First-principles data

With HISS, we obtain for neutral V<sub>S</sub> in Sr<sub>2</sub>Sc<sub>2</sub>Bi<sub>2</sub>S [I4/mmm] (calculated in a cell of 35 atoms) a density of states within about 0.4 eV of the Fermi level of 0.718 states/eV per atom.